Computed values

At the r²SCAN+rVV10 level, rhombohedral Br2GeLa2 (space group R-3m, rhombohedral) (remark: doubtful) shows a hole eff. mass (directional harmonic avg.) of 0.888 m_0.
According to DFT-r2SCAN, hexagonal monostrontium ruthenate (SrRuO3) (space group P63mc, hexagonal) has a lattice parameter along the a axis of 5.554 Å, a unit-cell parameter c of 5.076 Å, a crystallographic density Dx of 5.796 g/cm3, a ⟨dNN⟩ of 2.095 Å, a min. Ru–1NN distance of 1.979 Å and a maximum first-shell bond length around ruthenium of 2.002 Å. Experimentally, SrRuO3 (orthorhombic perovskite, Pnma) has a density of 6518 kg/m³.
At the DFT-HSE06 level, Ca2MgPd4Ga3 (space group P-4m2) (remark: doubtful: it includes the strain energy of another functional's geometry) shows an E_form of -0.82 eV atom⁻¹.
According to r²SCAN+rVV10, Ca5Ga4Ge (space group P4/mmm) has an atomic volume of 23.8 Å3/atom.
At the TASK level, AlSiO3 (space group P-31m) (+1% uniaxial strain along [1-100]) shows a hole eff. mass (directional harmonic avg.) of 0.886 m_0.
According to N12-SX, triclinic SSe2 (space group P1, triclinic) has an electron band mass of 0.51 m_0.
At the SevenNet-0 (machine-learned potential) level, orthorhombic Al3As4Ga4Sb3 (space group Imm2, orthorhombic) shows an E_form of -0.29 eV atom⁻¹.
According to MS-PBEl, cubic copper(I) arsenide (Cu3As) (space group Pm-3n, cubic) has an E_form of 0.08 eV atom⁻¹. When Cu3As (phase not stated) is measured, the formation enthalpy is -2.8 kcal/mol (298 K).